Within r2SCAN, Ni3Ga3Si4 (Im-3m) is found to have a net moment of 0.00 μB per atom. Within PBEsol, the (11-26) surface of Po2Te3 (R-3m) is found to have a surface energy of 0.33 J/m². In8Pb2Sn (P-3m1) was studied in r2SCAN, where its energy of formation equals 0.03 eV per atom. Within r2SCAN, yttrium scandium aluminum oxide (Y<sub>2</sub>ScAlO) (P4/mmm) is found to have an energy of formation of -1.50 eV per atom. Within r2SCAN+rVV10, SnGeTeSe (P21/m) is found to have an energy of formation of -0.24 eV per atom. NaSr<sub>2</sub>SbO (P4/mmm) (carriers: both) was studied in HSE06 with spin-orbit coupling where it matters, over all directions, where its mean electron mass equals 0.21 electron masses. Within r2SCAN, MnSi<sub>3</sub>P<sub>5</sub> (P1) is found to have a density of 3.44 g/cm³, an energy above competing phases of 106 meV/atom and a cohesive energy of 3.96 eV/atom. Within r2SCAN+U, MoO(OH) (I4/m) is found to have a largest atomic moment of 1.61 μB, a magnetisation of 0.00 T and a lead of parallel spins over the best other order of -29 meV per magnetic atom. barium iodate (Ba(IO<sub>3</sub>)<sub>2</sub>) (C2/c) was studied in r2SCAN, where its net moment equals 0.00 μB per atom. ScInSb<sub>2</sub>B<sub>3</sub>N<sub>3</sub>Te<sub>6</sub> (P3) was studied in r2SCAN with spin-orbit coupling, where its spin splitting at the valence edge in r2SCAN equals 77 meV, its spin splitting at the conduction edge in r2SCAN equals 279 meV, its linear coefficient of the conduction edge's spin splitting in r2SCAN equals 1.67 eV Å, its share of Rashba's pattern in the conduction edge's spins in r2SCAN equals 100 % and its share of the conduction edge's spins on one axis in r2SCAN equals 50 %. Within r2SCAN, Li<sub>2</sub>AlBS<sub>4</sub> (I-4) is found to have a net moment of 0.00 μB per atom. AgPa<sub>3</sub>N<sub>4</sub>S<sub>2</sub> (I-4m2) was studied in HSE06, where its volume equals 16.5 Å³ per atom. K4NaCo12Te12 (Cmmm) was studied in r2SCAN (remark: with spin-orbit coupling), where its energy above competing phases equals 101 meV/atom. Within r2SCAN+rVV10, Dy<sub>6</sub>MgSc<sub>2</sub>HfS<sub>14</sub> (P2/m) (remark: 4f moments left out) is found to have a net moment of 0.00 μB per atom. Li<sub>3</sub>Al<sub>4</sub>AsS<sub>6</sub> (R3) was studied in r2SCAN, where its bulk modulus equals 53 GPa. Within Boltzmann equation in r2SCAN+U+rVV10, with V's mass set to 20, MnV3Cl8 (P-3m1) (temperature: 300, mass of: V, mass: 20.0) (remark: without scattering by spins) is found to have a lattice thermal conductivity along b at 300 K by the Boltzmann equation in r2SCAN+U, with one element's mass changed of 15.57 W/(m K) and a lattice thermal conductivity along c at 300 K by the Boltzmann equation in r2SCAN+U, with one element's mass changed of 0.62 W/(m K). Within HSE06, NaBaTiNbO<sub>6</sub> (Cm) is found to have a volume of 12.6 Å³ per atom. Within HSE06, RhSi4O8N2Br (P21/m) is found to have a theoretical band gap of 2.51 eV. BiInSi<sub>2</sub>Te<sub>6</sub> (P312) was studied in r2SCAN+rVV10, where its energy of formation equals -0.26 eV per atom. Within r2SCAN, intermetallic In<sub>2</sub>Sn (P-3m1) is found to have a net moment of 0.00 μB per atom. rhombohedral KNbO3 (R3m) was studied in r2SCAN, where its static permittivity equals 34.3. Experimentally, KNbO3 (perovskite, Amm2) has a static permittivity of 700 (298 K). Within r2SCAN with the gap of HSE06, with independent particles, La2Ti2O7 (P21) (gap: HSE06, wavelength: 193, period: 100, width: 30, height: 150) is found to have a film's refractive index n at 193 nm of 2.36 and a film's extinction coefficient k at 193 nm of 1.20. Within r2SCAN's bands with HSE06's correction to the gap (with spin-orbit coupling), wurtzite aluminum antimonide (temperature: 900, carriers: electrons, doping: 19) is found to have a theoretical band gap with spin-orbit coupling of 1.40 eV. In experiments on AlSb (F-43m), the band gap is 1.63 eV (300 K, bulk). Within r2SCAN, Dy2MgTiO6 (Pm) (remark: 4f moments left out) is found to have a net moment of 0.00 μB per atom. Within HSE06 with spin-orbit coupling, orthorhombic bismuth metasilicate (Cmc2<sub>1</sub>) is found to have a spin splitting at the conduction edge in HSE06 of 124 meV, a linear coefficient of the conduction edge's spin splitting in HSE06 of 0.36 eV Å, a share of Rashba's pattern in the conduction edge's spins in HSE06 of 8 %, a share of the conduction edge's spins on one axis in HSE06 of 77 %, an overall share of the conduction edge's spins on one axis in HSE06 of 68 % and a valley splitting of the valence edge in HSE06 of 0.000 meV. intermetallic Zr<sub>3</sub>Nb<sub>5</sub>Cu<sub>4</sub> (P4/mmm) was studied in r2SCAN, where its volume equals 17.1 Å³ per atom. Within r2SCAN, SrLa2O4 (I-42d) (remark: without LO-TO splitting) is found to have a top optical phonon of 480 cm⁻¹. Within r2SCAN+rVV10, Be5SiAs2Se4 (P-4m2) is found to have a net moment of 0.00 μB per atom. Within AMSET without the carriers' screening of phonons (r2SCAN's bands fitted to HSE06's, with spin-orbit coupling), CuZn2Au3Si2Te8 (P2) is found to have a share of polar phonons in the pure crystal's scattering of holes at 600 K of 87 %, a ratio of the best axis's peak power factor with holes at 600 K by AMSET to the worst axis's at that doping of 1.6, a peak power factor with holes at 600 K by AMSET along the best axis of 3.5 μW/(cm K²), a conductivity with 10¹⁹ holes per cm³ at 600 K by AMSET of 3 S/cm and a mobility with 10¹⁹ holes per cm³ at 600 K by AMSET of 2 cm²/(V s). Within r2SCAN+rVV10, cesium barium phosphide (CsBaP) (P4/nmm) is found to have a shear modulus of 6 GPa and a Young's modulus of 17 GPa. Within r2SCAN+U, bismuth cobalt manganese oxide (Bi<sub>2</sub>CoMnO<sub>6</sub>) (P2<sub>1</sub>/c) is found to have a theoretical least direct gap of 1.21 eV and a theoretical band gap with spin-orbit coupling of 1.04 eV. Within r2SCAN, zinc beryllium telluride (ZnBe<sub>3</sub>Te<sub>4</sub>) (P-43m) is found to have a lattice thermal conductivity in its best direction at 300 K by the Boltzmann equation in r2SCAN of 24.18 W/(m K).